Calculated properties

According to BLYP, HgCr2S4 (Fd-3m) has a spin contribution to the Cr magnetic moment of 2.76 μB. Experimentally, it has an ordered moment of 2.71 μB (for Cr, 4.2 K).